Co₃Fe₃Pt (space group I4mm)
functional: PBEsol
V/N: 11.6 Å^3/atom

Pt2ZnGa2 (space group P4/mbm)
functional: PBEsol
V/N: 15.4 Å^3/atom

dhcp Al (space group P63/mmc), neutral Al vacancy (site 1 of 2), 36-atom cell
functional: r2SCAN
DOS near EF (about ±0.4 eV): 0.355 states/eV per atom

SrMg4Ga2 (space group Cmmm), (100) surface, 4.5 Å film
functional: HISS
workfunction: 3.03 eV